{"formula": "Al5InAs3P3", "sg": "P1", "xc": "HSE06 hybrid DFT", "remark": "doubtful: it includes the strain energy of another functional's geometry", "mixing enthalpy with respect to Cm Al5InP6 and Cm Al5InAs6 [meV per atom]": 2.864}